single Cu adatom at a close-packed step of fcc Co(100) by transition-state theory on RPBE (remark: the same calculation in r2SCAN+rVV10 missed its lab check on barriers) -> adatom jump rate per path on the terrace at 25 °C 860000 s⁻¹, adatom jump rate per path on the terrace at 100 °C 1.7e+07 s⁻¹, adatom jump rate per path on the terrace at 250 °C 5.4e+08 s⁻¹, adatom jump rate per path on the terrace at 400 °C 3.6e+09 s⁻¹
SiO2 glass of ordinary density modelled by the bond-switching method, one CO2 molecule, diffusion bottleneck of a single cell, in an Si7O7 ring, centered 2.42 Å from the closest atom of the guest-free glass, closest contact d(C–O) = 2.55 Å by transition-state theory on r2SCAN+rVV10 (remark: not checked against measurements; the glass is a bond-switching model; may hold only below about 10^4 Pa; uncertain by an order of magnitude or more; a real film may be far more permeable) -> log₁₀ gas permeability in mol·m/(m²·s·Pa), that cell, dilute limit, 25 °C -26.3
β-trisilicon tetranitride, Si–Mg complex (Si_N–Mg_Si), charge 0, Cs symmetry, atom: the defect's Si, with 3 N as neighbours by r2SCAN -> on-site IFC along the stiffest principal axis (rest of the lattice fixed) 18.7 eV/Å², middle eigenvalue of the on-site force-constant matrix with all other atoms held fixed 15.3 eV/Å², smallest eigenvalue of the on-site force-constant matrix with all other atoms held fixed 7.59 eV/Å²
Al(CH3)Cp adsorbed on Al-terminated γ-TiAl(110) by rev-vdW-DF2 -> shortest bond from adsorbate Al to surface Al 2.58 Å, minimum bond length from adsorbed-species aluminum to surface titanium 2.63 Å, minimum bond length from adsorbed-species carbon to surface aluminum 2.42 Å, longest intra-adsorbate Al-C bond length 2.15 Å, maximum C-C bond length within the adsorbate 1.45 Å
Ru(0001) surface with a 1/4 ML p(2×2) oxygen adlayer in hcp hollow sites, F atom (in F3S; bonded to S; one of 3 alike) of reacted SF4 (split into F3S (on Ru) and F (on Ru)), adsorbate coverage of 0.99 per nm² by PBEsol ΔSCF on r2SCAN+rVV10 geometries (remark: its lab check passed, but had no case like this; other products may be lower) -> EB(F 1s) (EF = 0, calibrated to one experimental line) 686.04 eV
GeH4 adsorbed on amorphous HfO2 with 6.7 OH per nm², coverage 0.84 per nm², intact by r2SCAN+rVV10 (remark: one small patch, and a learned potential made the glass) -> slab deformation energy 0.01 eV, molecular deformation energy on adsorption 0.00 eV, ΔE_int of the deformed adsorbate and slab -0.42 eV, nonlocal dispersion contribution to the adsorption energy -0.26 eV, ZPE change on adsorption 0.03 eV, highest adsorbate harmonic frequency 2185 cm-1
Si(OEt)4 adsorbed on hydroxylated monoclinic ZrO2(-111), with 4.5 bridging OH per nm², molecular adsorbate, areal density 0.75 nm⁻² by r2SCAN+rVV10 (remark: a bond of the surface opens) -> slab deformation energy 0.71 eV, molecular deformation energy on adsorption 2.83 eV, ΔE_int of the deformed adsorbate and slab -6.08 eV, nonlocal dispersion contribution to the adsorption energy -0.98 eV
amorphous SiOCN network in which 11% of the atoms are hydrogen (simulation cell Si40O40N18C10H14), reaction Si-C + NH3 → Si-NH2 + H-C of one molecule with one Si-C bond, one representative 1.86 Å bond forming angles of 109°, 110° and 112° at C, with 2 O, 1 N and 1 C substituents on the attacked Si and 2 H and 2 Si on the leaving C by r2SCAN+rVV10 (remark: barely checked against measurements; the glass is a bond-switching model; probably about 0.2 eV too low, to judge by coupled cluster on molecules) -> saddle-point energy (isolated molecule + pristine glass taken as zero) 1.92 eV, E_act with respect to the molecule's most favorable state next to the bond 2.51 eV
wurtzite ZnO with Sn on 4.17% of the cation sites and compensating vacancies on 4.17% of the cation sites, stress-free, one quasi-random Zn44Sn2O48 cell, single domain by r2SCAN+rVV10 -> clamped-ion term e33^(0) -0.56 C/m², e33 (internal-strain contribution) 2.35 C/m², clamped-ion elastic stiffness C33 295 GPa
gas-phase DI process e⁻ + TaF5(NH3) → 2e⁻ + TaF5⁺ + NH3 by B2GP-PLYP-D3(BJ)//ωB97X-D3(BJ) (remark: not checked against measurements) -> 0 K thermochemical threshold energy 14.74 eV
Si (elemental silicon), substitutional Se (Se_Si), charge +1, spin 1/2, about Td symmetry, nucleus: Si with 4 Si at 2.34 to 2.36 Å, 2.34 Å from the atom with the most spin, mean of 12 alike by DD-PBE0 on HSE06 geometries (remark: the isotropic part lacks core polarization) -> ²⁹Si isotropic hyperfine coupling constant 4.49 MHz, ²⁹Si dipolar hyperfine coupling T (A∥ = a_iso + 2T) 0.20 MHz
gaseous RuO2H, name: hydridodioxoruthenium by ωB97M-V//ωB97X-D3(BJ) (remark: not checked against measurements) -> ionisation energy (vertical) 10.69 eV, EA (vertical) 2.70 eV, adiabatic electron affinity Eea 2.98 eV, vertical detachment energy (VDE) of the anion 3.03 eV
gaseous SiH2(CH2CH3)(N(CH3)2) by ωB97X-D3(BJ) -> total dipole moment 0.84 D
SiF2(CH3)2(ads) → SiF(CH3)2(ads) + F(ads) on the W(110) surface by rev-vdW-DF2 (remark: DFT didn't follow the whole path) -> d(Si–F) at the transition state for the bond being cleaved 1.70 Å, ν_imag of the transition state (magnitude, slab frozen) 142 cm-1, net charge on the adsorbate at the saddle point (Bader partitioning) -0.22 e, ZPE correction to the forward barrier -0.02 eV
the reaction N2H4* → 2 NH2* on Mo(110) precovered with 10.7 F per nm², 1.12 nm² cell by optB88-vdW//rev-vdW-DF2 (remark: the same calculation in rev-vdW-DF2 missed its lab check on clean surfaces' barriers; the layer has a lower arrangement that the search missed) -> forward barrier Ea,fwd, referenced to the adsorbed reactant 0.69 eV, transition-state energy relative to the separately adsorbed products 2.77 eV, transition-state destabilisation relative to the clean surface, both energies referenced to the gas (positive = less stable) -0.02 eV
AlH(CH3)2I(a) → AlH(CH3)I(a) + CH3(a) at the Al-terminated Al3Ti(110) surface by rev-vdW-DF2 (remark: this method puts whole depositions too far uphill; a bond is so stretched that an adsorbate may be little more than its pieces) -> ΔE_rxn (species adsorbed separately) -0.01 eV
Al(C2H5)Cl(a) → AlCl(a) + C2H5(a) at the Al-terminated Al3Ta(110) surface by r2SCAN+rVV10//rev-vdW-DF2 (remark: this method puts whole depositions too far uphill) -> ΔE_rxn (species adsorbed separately) 0.77 eV
ZrO2 in the monoclinic P21/c phase with cation-site fractions of 3.12% Al and 3.12% Y and a compensating O-site vacancy fraction of 1.56%, fully relaxed, single Zr30AlYO63 SQS by PBEsol (remark: not checked against measurements) -> computed band gap Eg (counting any defect levels) 3.65 eV
pristine (010) facet of Pnma NiSi (smallest lattice constant b), surface Ni atom (bonded to 4 Si, and to Cl of the adsorbate; 0.2 Å above the adsorbate-free surface's top heavy atom) beside intact adsorbed SiMe3Cl, adsorbate coverage of 0.89 per nm² by RPBE ΔSCF on r2SCAN+rVV10 geometries (remark: its lab check passed, but had no case like this; the thin slab distorts; the surface is metastable, as it has a lower form; its calibration, in a metal, may not carry over; at best metastable, as a reacted form is lower) -> EB(Ni 2p3/2) (EF = 0, calibrated to one experimental line) 852.81 eV
aqueous oxidation of the Si-Si bond of Si(SiH3)(OH)2-SiH3 (a cluster model of silicon) by peracetic acid with HF, +3 explicit H2O, [preassociated etchant] = 1 M, stepwise oxidation by B3LYP-D4/C-PCM (remark: this method missed its lab check) -> increase in Gibbs energy at 25 °C across the pair of points setting the barrier in ωB97M-V 65.7 kJ mol⁻¹
gaseous RhCp(CO)(SMe2), name: carbonyl(cyclopentadienyl)(dimethyl sulfide)rhodium by ωB97M-V//ωB97X-D3(BJ) -> contribution of carbon 2p atomic orbitals to the molecular orbital that loses an electron on vertical ionization 50 %, contribution of rhodium 4d atomic orbitals to the molecular orbital that loses an electron on vertical ionization 40 %, contribution of oxygen 2p atomic orbitals to the molecular orbital that loses an electron on vertical ionization 5 %, r.m.s. radius of the orbital that loses an electron on vertical ionisation 2.0 Å
gas-phase oxidative addition Rh(C2H4)Cp + HCl → RhH(C2H4)CpCl by ωB97X-D3(BJ) -> change in entropy from reactants to products at 298 K and 1 bar -144.9 J/(mol K), zero-point vibrational energy contribution to the heat of reaction 13.3 kJ mol⁻¹
amorphous InGaZnO4, O atom (neighbours In at 2.12 Å (which has 4 O), Ga at 2.12 Å (6 O), In at 2.13 Å (6 O), In at 2.42 Å (6 O); 2.21 Å from the defect) at an O vacancy (charge +2; the missing O was bonded to 3 In and 1 Ga; nearest metals In at 2.1 Å, Ga at 2.3 Å, In at 2.5 Å, In at 3.0 Å and Ga at 3.3 Å), 1 eV broadening, energy scale calibrated to ZnO's measured peak by r2SCAN with half a core hole (remark: such values missed their lab check; a learned potential made the glass; includes a lasting rearrangement of the glass) -> O K-edge XANES onset energy at σ = 0.25 Mb 531.16 eV, centroid energy of the O K-edge absorption spectrum between 528 and 548 eV 538.43 eV, O K-edge XAS peak position (1st of 3 peaks) 534.9 eV, energy of the 2nd of 3 maxima in the oxygen K-edge X-ray absorption spectrum 537.5 eV, energy of the 3rd of 3 absorption maxima at the oxygen K edge 546.7 eV
the gas-phase ion-pair formation e⁻ + BCl2(NMe2) → BCl2⁺ + NMe2⁻ + e⁻ by CCSD(T)//ωB97X-D3(BJ) (remark: not checked against measurements) -> 0 K thermochemical threshold energy 12.23 eV